Computed values

We ran rev-vdW-DF2 on Co(cyclo[C(CHCH3)CHCHCHCH]) adsorbed on Co/Si-terminated CoSi2(110) (remark: the surface itself rearranges) and found that its minimum adsorbate–surface Co–Si distance is 2.22 angstrom, its shortest Co(adsorbate)–Co(surface) bond length is 2.52 angstrom, its minimum adsorbate–surface C–Co distance is 2.25 angstrom, its minimum adsorbate–surface C–Si distance is 1.92 angstrom, its longest carbon-carbon bond length in the adsorbate is 1.54 angstrom and its longest intra-adsorbate Co-C bond length is 2.11 angstrom.